Computed values

* tetragonal Ru₂Co₃PtAl₆ (space group No. 123): PET-OMat-S (machine-learned potential) ΔHf -0.7 eV/atom
* PuGe2 (space group P6/mmm): rMS-RPBEl (remark: not the ground state) ΔHf -0.4 eV/atom
* LiRuO3 (space group P21/m): r2SCAN ΔHf -1.4 eV/atom
* orthorhombic CdPbBiSb (space group No. 24): OFR2 (remark: doubtful: it includes the strain energy of another functional's geometry) ΔHf 0.1 eV/atom
* tetragonal CuIn₃Sb₂Te₂ (space group No. 115): PET-OMAD-S (machine-learned potential) ΔHf -0.1 eV/atom
* rhombohedral Ba₄N₂BrI (space group No. 166): TPSS (remark: doubtful: it includes the strain energy of another functional's geometry) ΔHf -1.2 eV/atom
* monoclinic Sr₂Pb₂Mg₂P₂BiSb (space group No. 8): PET-MAD-S 1.6 (machine-learned potential) ΔHf -0.7 eV/atom
* monoclinic HfS₂Br₂ (space group No. 12): PET-OMAD-S+D3(BJ) (machine-learned potential) ΔHf -1.4 eV/atom
* monoclinic SnS₂O₈ (space group No. 12): rev-vdW-DF2 ΔHf -1.4 eV/atom; vs experimental value: SnS2O8 (phase not stated): formation enthalpy = -393.4 kcal/mol, or -1.551 eV/atom (single crystal, 298 K)
* orthorhombic Cd₂GeO₄ (space group No. 55): SevenNet-l3i5 (machine-learned potential) ΔHf -1.3 eV/atom
* orthorhombic Ir₃Fe₃Pt (space group No. 63): MACE-MPA-0 (machine-learned potential) ΔHf 0.0 eV/atom
* PtMnPb2O6 (space group R-3): HSE06 (remark: doubtful: it includes the strain energy of another functional's geometry) ΔHf -0.9 eV/atom
* orthorhombic FeCoPBr (space group No. 25): r2SCAN (remark: doubtful: it includes the strain energy of another functional's geometry) ΔHf 0.1 eV/atom
* rhombohedral Al₈PAs₄Sb₃ (space group No. 160): PET-MAD-S 1.6 (machine-learned potential) ΔHf -0.4 eV/atom
* monoclinic TaPtS₂Te₂ (space group No. 10): rev-vdW-DF2 ΔHf -0.5 eV/atom
* InNbBr5 (space group Imma): PET-MAD-S 1.6 (machine-learned potential) ΔHf -1.0 eV/atom